Q: What does HSE06 hybrid DFT give for C8H12Br4CuN6 (P2_1/c)?
A: The theoretical least direct gap is 2.34 eV.

Q: What does r2SCAN meta-GGA give for the Cr-Ru-Rh compound Cr2RuRh (Pmmn)?
A: The states at the Fermi level is 0.69 per eV per atom.

Q: What does r2SCAN meta-GGA give for the Ta-Ru-In compound Ta2Ru3In (P4/mmm)?
A: The mean Bader basin volume (Ta) is 13.1 Å³, the mean Bader basin volume (Ru) is 18.0 Å³ and the mean Bader basin volume (In) is 15.7 Å³.

Q: What does r2SCAN+rVV10 give for K3VTe2Se2 (Fmm2)?
A: The volume is 33.9 Å³/atom.

Q: What does r2SCAN+rVV10 give for Ba2CaPd4Bi3 (P-4m2)?
A: The wavelength (dip in reflectance) is 530 nm and the reflectance (dip in reflectance) is 36 %.

Q: What does r2SCAN+rVV10 give for CsGdSTe (P-6m2)?
A: The mean spins with what they induce (Gd) is 7 μB.

Q: What does r2SCAN meta-GGA give for the Ta-Pd compound TaPd (P4/nmm)?
A: The unscreened plasma energy of free electrons is 4.94 eV, the least unscreened plasma energy over polarisations is 3.73 eV, the lowest plasmon is 13.04 eV, the sunlight absorbed by an opaque piece is 44 %, the daylight through a 10 nm film is 18 % and the width of hyperbolic range is 0.00 eV.

Task: estimate the r2SCAN+rVV10 result for MgZrSe3 (P21/m).
Answer: mean electron effective mass 0.69 m_e

Task: estimate the r2SCAN meta-GGA result for O16P3VZn6 (P1).
Answer: electrons per atom (filled shells, O 2p) 5.1 and band centre from the valence band top (filled shells, O 2p) -2.79 eV

Task: estimate the r2SCAN meta-GGA result for calcium aluminum germanide (Ca2Al3Ge) (R-3m).
Answer: absorption of a small sphere in water (400 to 700 nm) 15 μm²/μm³ and absorption of a small sphere in water (700 to 1350 nm) 4.2 μm²/μm³

Q: What does r2SCAN meta-GGA give for the La-Mg-Co-Al compound La2MgCoAl (P4/mmm)?
A: The formation energy is -0.14 eV/atom.

Task: estimate the r2SCAN meta-GGA result for the Ba-Pd-Zn compound Ba3Pd4Zn7 (C2/m).
Answer: reflectance (450 nm) 48 %, reflectance (550 nm) 59 %, reflectance (633 nm) 61 % and reflectance (650 nm) 62 %

Q: What does r2SCAN meta-GGA give for the Y-Au-In compound YAu2In2 (Pmmn)?
A: The colour CIELAB (L*) is 84, the colour CIELAB (a*) is -2, the colour CIELAB (b*) is 8 and the colour CIELAB (C*) is 8.

Task: estimate the r2SCAN meta-GGA result for Sr3W2O9 (C2/c).
Answer: electron density of states mass 1.3 m_e, effective density of conduction states at 300 K 3.7e+19 per cm³, distance to the next conduction band 0.03 eV, hole mass 3.9 m_e, hole density of states mass 7.8 m_e and effective density of valence states at 300 K 5.5e+20 per cm³

Q: What does r2SCAN + SOC give for Na10CaSn12 (I-43m)?
A: The valence spin splitting is 5 meV, the valence spin splitting coefficient α is 0.17 eV Å and the conduction spin splitting is 0.00 meV.

Experimentally, PbO (litharge, P4/nmm) has a refractive index of 2.67 (average index). Experimentally, PbO (phase not stated) has a size of the birefringence of 0.13.
Task: estimate the r2SCAN+rVV10 shifted to the HSE06 gap result for PbO (Cmcm).
Answer: refractive index at long wavelengths 2.57, electronic permittivity 6.62, refractive index at 589 nm 2.81, birefringence at long wavelengths 0.160, birefringence at 589 nm 0.269 and onset of direct absorption at 1 per μm 2.38 eV

Q: What does r2SCAN meta-GGA give for CuLaSSe (P2_1/c)?
A: The gap slope with pressure is -18.6 meV/GPa, the theoretical gap slope with log volume is 1.23 eV, the theoretical least direct gap slope with log volume is 1.23 eV and the hydrostatic bulk modulus is 66.0 GPa.

Task: estimate the r2SCAN meta-GGA result for La4Ge2Sb (I-42d) (remark: metallic, and in good metals electrons carry most of the heat).
Answer: bulk over shear modulus 1.90, longitudinal sound speed 3.72 km/s, transverse sound speed 2.07 km/s, mean sound speed 2.30 km/s, Debye temperature 219 K and minimum lattice thermal conductivity 0.45 W/(m K)

Q: What does r2SCAN meta-GGA give for the 119Sn Mössbauer spectrum of calcium hafnium tin nitride (Ca2HfSnN4) (P2/m)?
A: The isomer shift against CaSnO3 or SnO2 (Sn) is 0.66 mm/s, the quadrupole splitting (Sn) is -0.50 mm/s, the field gradient Vzz (Sn) is 5.93 ×10²¹ V/m² and the field gradient's asymmetry (Sn) is 0.35.

Q: What does r2SCAN+U+rVV10 give for Fe(NH3)2C2O4 (C2/c)?
A: The elastic constant (C46) is -2.3 GPa.

Task: estimate the r2SCAN+rVV10 result for C12H12N4S2 (P-1).
Answer: nearest neighbours (H–N) 1.02 Å, nearest neighbours (C–H) 1.08 Å, nearest neighbours (C–N) 1.31 Å, nearest neighbours (C–C) 1.38 Å and nearest neighbours (C–S) 1.67 Å

Q: What does r2SCAN shifted to the HSE06 gap + SOC give for GeAtBr (P3m1)?
A: The refractive index at long wavelengths is 2.90, the electronic permittivity is 8.42, the refractive index at 589 nm is 3.54, the birefringence at long wavelengths is 0.278, the birefringence at 589 nm is 0.663 and the onset of direct absorption at 1 per μm is 2.01 eV.

Q: What does r2SCAN meta-GGA give for BiCGeY4 (Cmcm)?
A: The electrons per atom (filled shells, Y 4d) is 1.9, the electrons per atom (filled shells, Ge 4s) is 1.4, the band centre from the Fermi level (filled shells, Ge 4s) is -8.43 eV, the electrons per atom (filled shells, Ge 4p) is 3.4, the band centre from the Fermi level (filled shells, Ge 4p) is -2.16 eV and the electrons per atom (filled shells, C 2p) is 3.3.

Task: estimate the r2SCAN shifted to the HSE06 gap result for Sr2Rh3O8 (C2/m).
Answer: refractive index at 589 nm (at 42° from b) 1.81, refractive index at 589 nm (at 25° from a) 2.32 and refractive index at 589 nm (at 42° from c) 3.25